r²SCAN predicts that an iodine-on-chlorine substitution (site 1 of 2) in Cs2NiBrCl5 (I4mm, no. 107) (5% I) has an optical transition energy (median) of 3.477 eV.
AM05 gives the neutral hydrogen interstitial in BaOsBiO6 (P312, no. 149) (27-atom cell) a density of electronic states g(E) within roughly 0.4 eV on either side of the Fermi level of 0.397 states/eV per atom, a spin polarization near the Fermi level of 23.83 %, a total magnetization of the cell of 2.068 μ_B and a maximum spin magnetic moment on a single atom of 0.455 μ_B.
optB86b-vdW gives a Sn2HgBi2(100) slab (P-1, no. 2) (8.8 Å film) (remark: doubtful) a density of electronic states g(E) within roughly 0.2 eV on either side of the Fermi level of 0.460 states/eV per atom.
vdW-DF-cx gives Ba3SrCa2Mg2 (Immm) (remark: doubtful: it includes the strain energy of another functional's geometry) a mixing enthalpy with respect to Immm Ba3Sr3Mg2 and Immm Ba3Ca3Mg2 of -1.432 meV per atom.
HSE predicts that a LaCuGa(10-10) slab (P-62m, no. 189) (18.2 Å film) (remark: doubtful: it includes the strain energy of another functional's geometry) has a specific surface energy of 1.00 J m-2.
MACE-MPA-0 (machine-learned potential) predicts that SrZnRhSn2 (P4/nmm, no. 129) (remark: without LO-TO splitting) has an ω_max(Γ) of 179 1/cm.
r²SCAN predicts that a Hf5NbRu4(110) slab (P4/mmm, no. 123) (9.1 Å film) has a density of electronic states g(E) within roughly 0.2 eV on either side of the Fermi level of 0.616 states/eV per atom.
r²SCAN predicts that a lead-on-germanium substitution in wurtz-stannite Ag2CdGeS4 (1 in 4) has a calculated max. energy gap near EF of 0.586 eV and a calculated HOMO-LUMO energy gap ΔEHL of 0.586 eV. When undoped Ag2CdGeS4 (orthorhombic, Pna2_1, Pna21) is measured, the band gap is 2.32 eV.
PBEsol+SOC gives a PdAg2(001) slab (I4/mmm, no. 139) (5.9 Å film) a density of electronic states g(E) within roughly 0.2 eV on either side of the Fermi level of 0.364 states/eV per atom.
HSE12s predicts that the (001) surface of KLiCu2Br4 (I222) (8.3 Å film) has a calculated bandgap of 4.09 eV.
r²SCAN predicts that a neutral rhodium-site vacancy in Nb4Rh (R-3m, no. 166) (35-atom cell, Nb-rich) has a formation enthalpy of 3.00 eV.
r²SCAN predicts that a UIrSn(10-10) slab (P-62m, no. 189) (6.3 Å film) has a work function φ of 3.25 eV.
PBEsol+DMFT predicts that Ca3PdGe3 (Cmcm, no. 63) has a max. long-lived d moment (PM state) of 0.025 μ_B and an instantaneous d-shell moment (maximum over sites) of 0.656 μ_B.
SOGGA gives WSO2 (P4/mmm, no. 123) a volume of 16.9 Å3/atom.
r2SCAN+D3(BJ) gives a two-dimensional crystal of Ta2Cr2O11 (R-3m, no. 166) (1 layer) (remark: doubtful) a direction-averaged hole mass mh (harmonic mean) of 1.472 mₑ.
r²SCAN predicts that Zr8C3N5 (Cm, no. 8) has an a-axis length of 5.681 Å, a lattice constant b of 3.280 Å and a unit cell dimension c of 21.48 Å.